| Formula | Space group | Theory | Result |
|---|---|---|---|
| Mg2Pt3Al | P4/mmm | PBE | V/N 16 A^3/atom |
| FeB-type YPt | Pnma | PBEsol | theoretical energy gap 0.0 eV |